Within r2SCAN meta-GGA, Ti2TaP2 [P4/mbm] is found to have a shear modulus of 97.3 GPa, a Young's modulus of 246 GPa, a Poisson ratio of 0.26, a density of 7.69 g/cm³, a hydrostatic bulk modulus of 173 GPa and a universal anisotropy index of 0.16.